Simulation summary

a GaSb(BO3)2(001) slab (space group No. 5) was studied in DFT-r2SCAN, where its γ_surf equals 0.61 J m-2.